Crystal	System	Theory	Remark	Result
scandium and vanadium co-doped ZrO₂, monoclinic P21/c polymorph, 9.38% and 9.38% of cation sites respectively	stress-free, one quasi-random Zr26Sc3V3O64 cell	r2SCAN+rVV10	-	ECN(O) 3.1; mean interatomic distance from O to its bonded neighbors 2.080 angstrom
Y:Hf₀.₅Zr₀.₅O₂ in the antipolar Pbca phase, 6.25 cation% Y, with compensating V_O on 1.56% of O sites	clamped to the polar phase's (111) plane at +1% biaxial strain, in its own lowest orientation, one quasi-random Hf15Zr15Y2O63 cell	r2SCAN+rVV10	-	ECN(O) 3.4; mean interatomic distance from O to its bonded neighbors 2.150 angstrom
polar o-ZrO₂ co-doped on the cation sublattice with In (12.5%) and Nb (12.5%)	stress-free, one quasi-random Zr24In4Nb4O64 cell	r2SCAN+rVV10	-	ECN(O) 3.3; mean interatomic distance from O to its bonded neighbors 2.129 angstrom
P42/nmc tetragonal Hf₀.₅Zr₀.₅O₂, Ga on 6.25% of cation sites, compensating O vacancies on 1.56% of O sites	clamped to the polar phase's (001) plane at -1% biaxial strain, in its own lowest orientation, one quasi-random Hf15Zr15Ga2O63 cell	r2SCAN+rVV10	-	ECN(O) 3.2; mean interatomic distance from O to its bonded neighbors 2.115 angstrom
polar orthorhombic (Pca21) Hf₀.₅Zr₀.₅O₂ with Sr on 3.12% of the cation sites and compensating vacancies on 1.56% of the O sites	(001) film at +3% biaxial strain, one quasi-random Zr16Hf15SrO63 cell	r2SCAN+rVV10	-	ECN(O) 3.2; mean interatomic distance from O to its bonded neighbors 2.148 angstrom
wurtzite AlN co-doped with 2.08% C and 2.08% O on the anion sublattice	stress-free, Al48CN46O cell	r2SCAN+rVV10	-	ECN(O) 3.0; mean interatomic distance from O to its bonded neighbors 1.856 angstrom
t-phase (P42/nmc) HfO₂ with Al and Ge dopants on 12.5% and 6.25% of the cation sites and compensating vacancies on 3.12% of the O sublattice	stress-free, one quasi-random Hf26Al4Ge2O62 cell	r2SCAN+rVV10	the tetragonal cell is distorted, and is tetragonal only on average	ECN(O) 3.0; mean interatomic distance from O to its bonded neighbors 2.052 angstrom
monoclinic (P21/c) Hf0.5Zr0.5O2 with Si on 18.8% of the cation sites	stress-free, one quasi-random Hf13Zr13Si6O64 cell	r2SCAN+rVV10	the monoclinic phase is strongly distorted	ECN(O) 2.6; mean interatomic distance from O to its bonded neighbors 1.978 angstrom
polar orthorhombic (Pca21) Hf₀.₅Zr₀.₅O₂ with Gd on 6.25% of the cation sites and compensating vacancies on 1.56% of the O sites	(111) film at +1% biaxial strain, one quasi-random Hf15Zr15Gd2O63 cell	r2SCAN+rVV10	-	ECN(O) 3.4; mean interatomic distance from O to its bonded neighbors 2.147 angstrom
wurtzite Al₀.₇₅Sc₀.₂₅N co-doped with 4.17% C and 4.17% O on the anion sublattice	stress-free, one quasi-random Al36Sc12C2N44O2 cell	r2SCAN+rVV10	-	ECN(O) 3.7; mean interatomic distance from O to its bonded neighbors 1.958 angstrom; ECN(C) 3.9; mean interatomic distance from C to its bonded neighbors 2.028 angstrom
strontium and tantalum co-doped ZrO₂, monoclinic P21/c polymorph, 3.12% and 6.25% of cation sites respectively	stress-free, one quasi-random Zr29Ta2SrO64 cell	r2SCAN+rVV10	-	ECN(O) 3.4; mean interatomic distance from O to its bonded neighbors 2.137 angstrom
polar orthorhombic (Pca21) Hf₀.₅Zr₀.₅O₂ with Zn on 3.12% of the cation sites and compensating vacancies on 1.56% of the O sites	(001) film at -2% biaxial strain, one quasi-random Zr16Hf15ZnO63 cell	r2SCAN+rVV10	-	ECN(O) 3.4; mean interatomic distance from O to its bonded neighbors 2.118 angstrom
polar orthorhombic (Pca21) Hf₀.₅Zr₀.₅O₂ with Sc on 6.25% of the cation sites and compensating vacancies on 1.56% of the O sites	clamped to the polar phase's (111) plane at +2% biaxial strain, in its own lowest orientation, one quasi-random Hf15Zr15Sc2O63 cell	r2SCAN+rVV10	-	ECN(O) 3.4; mean interatomic distance from O to its bonded neighbors 2.144 angstrom
polar orthorhombic Hf₀.₅Zr₀.₅O₂ with Si substituting for 6.25% of the cations	(111) film at -2% biaxial strain, one quasi-random Hf15Zr15Si2O64 cell	r2SCAN+rVV10	-	ECN(O) 3.1; mean interatomic distance from O to its bonded neighbors 2.075 angstrom
m-Hf₀.₅Zr₀.₅O₂ (space group P21/c) with substitutional Al at 3.12% of cation sites and F at 1.56% of anion sites	stress-free, one quasi-random Zr16Hf15AlO63F cell	r2SCAN+rVV10	-	ECN(O) 3.4; mean interatomic distance from O to its bonded neighbors 2.124 angstrom; ECN(F) 2.9; mean interatomic distance from F to its bonded neighbors 2.247 angstrom
polar orthorhombic (Pca21) ZrO2 with La on 6.25% of the cation sites and Nb on 6.25% of the cation sites	stress-free, one quasi-random Zr28La2Nb2O64 cell	r2SCAN+rVV10	-	ECN(O) 3.3; mean interatomic distance from O to its bonded neighbors 2.143 angstrom
tetragonal ZrO₂:La,Ta (P42/nmc, 6.25% La and 6.25% Ta relative to all cations)	stress-free, one quasi-random Zr28La2Ta2O64 cell	r2SCAN+rVV10	-	ECN(O) 3.2; mean interatomic distance from O to its bonded neighbors 2.146 angstrom
tetragonal HfO₂:Y,Nb (P42/nmc, 6.25% Y and 6.25% Nb relative to all cations)	stress-free, one quasi-random Hf28Y2Nb2O64 cell	r2SCAN+rVV10	the tetragonal cell is distorted, and is tetragonal only on average	ECN(O) 3.2; mean interatomic distance from O to its bonded neighbors 2.127 angstrom
polar orthorhombic (Pca21) HfO2 with Y on 12.5% of the cation sites, Ti on 6.25% of the cation sites and compensating vacancies on 3.12% of the O sites	stress-free, one quasi-random Hf26Y4Ti2O62 cell	r2SCAN+rVV10	the polar phase is strongly distorted	ECN(O) 3.3; mean interatomic distance from O to its bonded neighbors 2.125 angstrom
antipolar Pbca phase of ZrO₂ with 6.25% of the cations replaced by La, another 3.12% by Ge and 1.56% of the O atoms removed for charge compensation	stress-free, one quasi-random Zr29La2GeO63 cell	r2SCAN+rVV10	-	ECN(O) 3.3; mean interatomic distance from O to its bonded neighbors 2.137 angstrom
polar orthorhombic (Pca21) ZrO2 with Gd on 6.25% of the cation sites and Nb on 6.25% of the cation sites	stress-free, one quasi-random Zr28Gd2Nb2O64 cell	r2SCAN+rVV10	-	ECN(O) 3.3; mean interatomic distance from O to its bonded neighbors 2.142 angstrom
Pca2₁ Hf₀.₅Zr₀.₅O₂ with 12.5% Al on cation sites and 6.25% F on anion sites	stress-free, one quasi-random Hf14Zr14Al4O60F4 cell	r2SCAN+rVV10	a more distorted form of the stress-free polar phase is lower	ECN(O) 3.2; mean interatomic distance from O to its bonded neighbors 2.086 angstrom; ECN(F) 2.3; mean interatomic distance from F to its bonded neighbors 2.144 angstrom
polar o-ZrO₂ co-doped on the cation sublattice with Sc (3.12%) and Ta (3.12%)	stress-free, one quasi-random Zr30ScTaO64 cell	r2SCAN+rVV10	-	ECN(O) 3.4; mean interatomic distance from O to its bonded neighbors 2.140 angstrom
Sr-doped monoclinic Hf₀.₅Zr₀.₅O₂ (P21/c) with Sr on 6.25% of cation sites and charge-compensating vacancies on 3.12% of O sites	clamped to the polar phase's (001) plane at -2% biaxial strain, in its own lowest orientation, one quasi-random Hf15Zr15Sr2O62 cell	r2SCAN+rVV10	-	ECN(O) 3.3; mean interatomic distance from O to its bonded neighbors 2.114 angstrom
orthorhombic Hf₀.₅Zr₀.₅O₂ (Pbcn, nonpolar) doped with 6.25 cation% La and 3.12 anion% F	stress-free, one quasi-random Hf15Zr15La2O62F2 cell	r2SCAN+rVV10	-	ECN(O) 2.8; mean interatomic distance from O to its bonded neighbors 2.092 angstrom; ECN(F) 2.6; mean interatomic distance from F to its bonded neighbors 2.254 angstrom
NaCl-type Al₀.₈₃Sc₀.₁₇N with O substituting 12.5% of the anions, charge-balanced by vacancies on 4.17% of the cation sites	stress-free, one quasi-random Al38Sc8N42O6 cell	r2SCAN+rVV10	-	ECN(O) 4.7; mean interatomic distance from O to its bonded neighbors 2.029 angstrom
polar orthorhombic (Pca21) Hf₀.₅Zr₀.₅O₂ with Fe on 6.25% of the cation sites and compensating vacancies on 1.56% of the O sites	stress-free, one quasi-random Hf15Zr15Fe2O63 cell	r2SCAN+rVV10	-	ECN(O) 3.4; mean interatomic distance from O to its bonded neighbors 2.127 angstrom
P42/nmc tetragonal Hf₀.₅Zr₀.₅O₂, Al on 6.25% of cation sites, compensating O vacancies on 1.56% of O sites	clamped to the polar phase's (111) plane at +1% biaxial strain, in its own lowest orientation, one quasi-random Hf15Zr15Al2O63 cell	r2SCAN+rVV10	the tetragonal cell is distorted, and is tetragonal only on average	ECN(O) 3.1; mean interatomic distance from O to its bonded neighbors 2.103 angstrom
tetragonal (P42/nmc) Hf0.5Zr0.5O2 with Si on 9.38% of the cation sites	stress-free, one quasi-random Zr15Hf14Si3O64 cell	r2SCAN+rVV10	the tetragonal cell is distorted, and is tetragonal only on average	ECN(O) 2.8; mean interatomic distance from O to its bonded neighbors 2.039 angstrom
calcium and niobium co-doped ZrO₂, monoclinic P21/c polymorph, 3.12% and 6.25% of cation sites respectively	stress-free, one quasi-random Zr29Nb2CaO64 cell	r2SCAN+rVV10	-	ECN(O) 3.4; mean interatomic distance from O to its bonded neighbors 2.136 angstrom
P42/nmc tetragonal Hf₀.₅Zr₀.₅O₂, Sr on 3.12% of cation sites, compensating O vacancies on 1.56% of O sites	stress-free, one quasi-random Zr16Hf15SrO63 cell	r2SCAN+rVV10	the tetragonal cell is distorted, and is tetragonal only on average	ECN(O) 3.3; mean interatomic distance from O to its bonded neighbors 2.141 angstrom
Zn₀.₆₇Mg₀.₃₃O:Sr (8.33 cat%), layered hexagonal structure with the layers fixed flat	stress-free, one quasi-random Zn28Mg16Sr4O48 cell	r2SCAN+rVV10	-	ECN(O) 4.4; mean interatomic distance from O to its bonded neighbors 2.052 angstrom